* RaSi₂O₂N₂ (Pbcn, no. 60): DFT-r2SCAN calculated electronic band gap 3.98 eV
* Y₂RuRh (Fm-3m, no. 225): DFT-r2SCAN λ at the reflectance dip 420 nm, reflectivity at the bottom of the spectral dip 35 %